According to r²SCAN+U, CuRuO4 in P21/c has a number of electrons in occupied 3d states per Cu atom of 9.2, a band center ε_3d − E_F of occupied Cu states of -3.52 eV, a number of electrons in occupied 4d states per Ru atom of 5.5, a band center ε_4d − E_F of occupied Ru states of -4.71 eV, a number of electrons in occupied 2p states per O atom of 4.8 and a band center ε_2p − E_F of occupied O states of -3.68 eV.
According to r²SCAN+rVV10, the 119Sn Mössbauer spectrum of C3H10Br3NSn in P2_1 has a Sn isomer shift relative to CaSnO3 or SnO2 of 3.50 mm/s, an electric quadrupole splitting at the tin nucleus of 1.05 mm/s, a Sn-site V_zz of -12.7 ×10²¹ V/m² and an asymmetry parameter of the electric field gradient at Sn of 0.12.